First-principles data

Calculations on IrCo$_{2}$Hf$_{2}$ (P4/mbm, tetragonal) with DFT-r2SCAN yield a net magnetization of 0.00 μB/atom.
With DFT-r2SCAN, we obtain for CaLaPt8B2 (P6/mmm) a ΔE$_{f}$ of -0.77 eV/atom.
Calculations on C$_{16}$H$_{32}$CoN$_{2}$O$_{16}$P$_{4}$ (P$\bar{1}$, triclinic) with r²SCAN+rVV10 yield an average QTAIM charge of N of -1.19 e, an average QTAIM charge of H of 0.28 e, an average QTAIM charge of Co of 1.49 e, an average QTAIM charge of C of 0.02 e, an average QTAIM charge of P of 3.86 e and an average QTAIM charge of O of -1.49 e.
With r²SCAN+U shifted to the HSE06 gap, we obtain for MnFe2F8 (I-42m) a n(E ⊥ c) at 589 nm of 1.73 and an index of refraction along c at a wavelength of 589 nm of 1.69.
Calculations on PdAg$_{3}$F$_{8}$ (R$\bar{3}$m, rhombohedral) with DFT-r2SCAN yield an elastic constant C$_{11}$ of 113 GPa, an elastic constant C$_{12}$ of 75.3 GPa, an elastic constant C$_{13}$ of 43.4 GPa, an elastic constant C$_{33}$ of 95.9 GPa, an elastic constant C$_{44}$ of 11.3 GPa and an elastic constant C$_{14}$ of 5.0 GPa.
With DFT-r2SCAN, we obtain for Cd$_{2}$Rb$_{2}$TeO$_{6}$ (C2/m, monoclinic) a Rb 4p electron count per atom (filled states) of 6.0, an occupied Rb 4p band centre relative to the VBM of -9.89 eV, a Cd 4d electron count per atom (filled states) of 9.9, an occupied Cd 4d band centre relative to the VBM of -6.49 eV, a Te 5s electron count per atom (filled states) of 0.7 and an occupied Te 5s band centre relative to the VBM of -9.02 eV.
Calculations on Pa$_{3}$Sc$_{3}$LiS$_{8}$ (R$\bar{3}$m, rhombohedral) with DFT-r2SCAN yield a Fermi-level density of states of 0.23 per eV per atom.
Calculations on 2H-gallium(II) sulfide with r²SCAN+rVV10 yield a compression modulus of 36 GPa. When it is measured, the bulk modulus is 37 GPa.
With r²SCAN+U+rVV10, we obtain for Fe$_{2}$CaCl$_{6}$ (C2/m, monoclinic) a hole mass along the a-axis of 3.0 m0 and a b-axis hole effective mass of 12 m0.
Calculations on La$_{4}$As$_{3}$Se (I4/mmm, tetragonal) with r²SCAN+rVV10 yield a compression modulus of 74 GPa.
With DFT-r2SCAN, we obtain for Zn$_{2}$PtCa$_{3}$ (Pnma, orthorhombic) a shortest Pt–Zn bond length of 2.57 Å and a shortest Ca–Pt bond length of 2.98 Å.
Calculations on PbSr$_{2}$Ge$_{2}$ (Cmmm, orthorhombic) with DFT-r2SCAN yield a Ge 4p electron count per atom (filled states) of 3.3 and an occupied Ge 4p band center relative to the Fermi level of -2.59 eV.